DFT results

1. hydroxylated wurtzite ZnO(0001) (5.6 bridging OH/nm²), surface Zn atom (bonded to 4 O; 1.3 Å below the adsorbate-free surface's top heavy atom; one of 2 alike) beside intact adsorbed MeOH, adsorbed at an areal density of 0.92/nm²: HSE06 ΔSCF on r2SCAN+rVV10 geometries (remark: the slab has an unscreened polarization field; the slab's own field lowers the top's lines by roughly 0.2 eV against the substrate's; a bond of the surface opens) core-level Zn 2p3/2 binding-energy shift (relative to the substrate's own line) 0.36 eV
2. amorphous InGaZnO4 with 6.9 OH per nm², surface Zn atom (bonded to 3 O, and to Cl of the adsorbate; 0.8 Å below the adsorbate-free surface's top heavy atom) beside intact adsorbed AlMe2Cl, coverage 0.86 per nm²: PBEsol ΔSCF on r2SCAN+rVV10 geometries (remark: its lab check passed, but had no case like this; one small patch, and a learned potential made the glass; the surface is metastable, as it has a lower form; a bond of the surface opens) core-level Zn 2p3/2 binding-energy shift (relative to the substrate's own line) 0.66 eV